First-principles data

| Formula | Symmetry | Case | Method | Four-phonon scattering fraction for heat-carrying modes at room temperature from the Boltzmann transport equation with r2SCAN+U [%] | Λ50 (r2SCAN+U phonon BTE, 300 K) [nm] |
|---|---|---|---|---|---|
| triclinic CuPt2TiO7 | No. 2 | temperature: 300 | r2SCAN+U | 4.0 | 71.0 |